crystal & symmetry & case & method & maximum site-projected spin moment [μB] \\
\hline
Cu2Cr3SbSe8 & R-3m & spins parallel & WC & 2.618 \\